Computed values

wurtzite Al0.83Sc0.17N with Gd on 4.17% of the cation sites, stress-free, one quasi-random Al38Sc8Gd2N48 cell by r²SCAN+rVV10 → open-circuit longitudinal sound velocity along the c axis 9.27 km s⁻¹
TiN (space group Fm-3m), dissolved Na, rich limits set by the pure elements or spontaneous vacancies, ignoring other compounds by RPBE on r²SCAN geometries (remark: the same calculation in r2SCAN missed its lab check) → activation energy for Ti-vacancy-mediated diffusion at equilibrium under Ti-rich conditions, referenced to the most stable site 5.28 eV, N-rich equilibrium activation enthalpy of diffusion via V_Ti, with its most stable site as the zero of energy 3.51 eV
OH-terminated amorphous SiO₂ (4.1 OH nm⁻²), H2 adsorbed on a full inhibitor layer of methanesulfonic acid (bound by MeSO3H + OH* → CH3SO3* + H2O; 3.4 per nm²), surface cell area 1.45 nm², p = 10 Pa by transition-state theory on r²SCAN+rVV10 (remark: this method missed its lab check on layers' densities and losses; one patch of a glass that a learned potential made; the slab has a lower form) → base-10 logarithm of the equilibrium fractional coverage of the intact adsorbate at 250 °C, without reactions -7.6
bare monoclinic HfO2(-111), ordered monolayer of the thiol C6H6S (R-SH → RS* + H*, R = phenyl, H* on a surface anion), 4.58 molecules per nm², 2 per cell by BEEF-vdW on rev-vdW-DF2 geometries (remark: not checked against measurements; protons moved, so the layer isn't quite the equation's product) → energy change per molecule on reaction of the gas with the uncoated surface (negative if energy is released) -0.80 eV
wurtzite AlN (space group P63mc), Ti on Al's site, neutral, 1 unpaired electron by r²SCAN + T-matrix (remark: not checked against measurements; leaves out scattering by the defect's spin or reorientation) → phonon-scattering resonance frequency f_res 4.3 THz
isolated Ru adatom on Mg(0001) by transition-state theory on PBEsol with r²SCAN+rVV10's prefactor (remark: the same calculation in r2SCAN+rVV10 missed its lab check on barriers; the adatom is metastable, as it's lower once it enters or rearranges the surface; functionals disagree on its spin) → per-path rate constant for hopping in the lowest-barrier direction at 25 °C 6.4e+10 s⁻¹
reaction 2 CoH(PF3)4(g) + 9 Al(CH3)3(g) + 7/2 H2(g) → Co2Al9(s) + 8 PF3(g) + 18 CH3(g) + 9 CH4(g) by ωB97M(2) with measured sublimation enthalpies and rev-vdW-DF2's formation energy of the solid (remark: the same calculation in ωB97M-V missed its lab check) → change in enthalpy on reaction, ΔH, at 298 K 31.01 eV
amorphous TiO2 with 4.1 OH per nm², reaction O-H* + Ru(PhEt)(Et-chd) → O-Ru(PhEt)(Et-chd·H)* (Ru(PhEt)(Et-chd) = (1-ethyl-1,4-cyclohexadiene)(ethylbenzene)ruthenium), 1.46 nm² cell by rev-vdW-DF2//r²SCAN+rVV10 (remark: r2SCAN+rVV10 missed its lab check on barriers; a higher saddle may lie on the way; a lower path may exist; one patch of a glass that a learned potential made; the saddle covers only part of the step) → transition-state energy relative to the separated reactants -0.45 eV